Cr2Ru3Sn in P4/mmm; PBEsol; compression modulus 187 GPa
rhombohedral SnSc8P6 in R-3, rhombohedral, external pressure of 1.5 GPa; r²SCAN; compression modulus 66 GPa
GaNi2Al in Fm-3m; r²SCAN; compression modulus 176 GPa
orthorhombic Co4Zr3Ge2Si2 in Immm, orthorhombic; PBEsol; compression modulus 187 GPa
trigonal GaB2NSb2 in P3m1, trigonal; HISS; compression modulus 121 GPa
Sr2Ni4Si3 in I-4m2; PET-OMat-S (machine-learned potential); compression modulus 86 GPa
orthorhombic NiPt4Fe5 in Pmmm, orthorhombic; MACE-MPA-0 (machine-learned potential); compression modulus 195 GPa
trigonal In3PAsSb in P3m1, trigonal; PET-OMat-S (machine-learned potential); compression modulus 45 GPa
hexagonal Bi2Ti3ScP2 in P-6m2, hexagonal, P3m1 configuration, 28% heteroatomic pairs; PBEsol; compression modulus 103 GPa
cubic RuTaLiSi in F-43m, cubic; SG4; compression modulus 203 GPa
monoclinic Pt3Fe8Mn in P2/m, monoclinic; PET-OMat-S (machine-learned potential) (remark: not the ground state); compression modulus 122 GPa
cubic CoAu7 in Fm-3m, cubic; r²SCAN (remark: not the ground state); compression modulus 153 GPa
trigonal WTeO6 in P3, trigonal; MACE-MPA-0 (machine-learned potential); compression modulus 75 GPa
orthorhombic Hg3MgS2Se2 in Fmm2, orthorhombic; r²SCAN; compression modulus 54 GPa
Cs4CdAs2 in R-3m; PET-OMAD-S+D3(BJ) (machine-learned potential); compression modulus 15 GPa
CoIr3Ge2 in P3m1; PET-OMat-S (machine-learned potential); compression modulus 200 GPa
Cu2HgSnSe4 in I-4; PET-MAD-S 1.6 (machine-learned potential); compression modulus 57 GPa
FeCo4Ga3 in R-3m; MACE-MPA-0 (machine-learned potential); compression modulus 189 GPa
cubic Ba2KO6I in Fm-3m, cubic; LDA; compression modulus 97 GPa
trigonal Al3CuNi2 in P3m1, trigonal, lattice parameters set to Ni2AgAl3 values; MACE-MPA-0 (machine-learned potential); compression modulus 74 GPa
rhombohedral IrLa2CaO6 in R-3, rhombohedral; PBEsol; compression modulus 123 GPa
orthorhombic Pd3CoHf2Ge3 in Amm2, orthorhombic; SevenNet-l3i5 (machine-learned potential) (remark: doubtful: it relaxed to a cell whose proportions differ from the given one's by over 8%); compression modulus 153 GPa
Mg2ZrMoN4 in P2/m; SevenNet-0 (machine-learned potential); compression modulus 191 GPa
Ta3WCN2 in Imm2; PET-OMAD-S (machine-learned potential); compression modulus 312 GPa